Calculated properties

r2SCAN+rVV10 predicts that tetragonal Au2Y (I4/mmm) has a density of 13.02 g/cm³, an energy above competing phases of -78 meV/atom, a cohesive energy of 4.90 eV/atom and a states at Fermi level of 0.34 per eV per atom.